Calculated properties

Task: estimate the r2SCAN result for B2SbAs in Cm, No. 8.
Answer: density 5.707 g/cm³, mean distance to the nearest neighbour 2.126 Å, lattice constant a 13.21 Å, lattice constant b 3.537 Å, lattice constant c 8.486 Å and β of the conventional cell 106.0 °

Q: What does PBEsol give for B2 PuS?
A: The density is 11.94 g/cm³, the mean distance to the nearest neighbour is 2.922 Å, the lattice constant a is 3.374 Å and the mean distance from the S site to its 8 nearest neighbours is 2.922 Å.
Experiment gives PuS (face-centered cubic, Fm-3m) a density of 10.6 g/cm³.

Task: estimate the r2SCAN result for ZnPb2MgTe4 in P3m1, No. 156.
Answer: density 5.512 g/cm³, mean distance to the nearest neighbour 2.826 Å, lattice constant a 4.475 Å, lattice constant c 17.62 Å and mean distance from the Pb site to its 4 nearest neighbours 3.173 Å

Task: estimate the r2SCAN result for Ti3HfN2 in P4mm, No. 99.
Answer: density 7.440 g/cm³, mean distance to the nearest neighbour 2.092 Å, lattice constant a 3.125 Å, lattice constant c 7.999 Å and mean distance from the Ti site to its first shell of neighbours 2.158 Å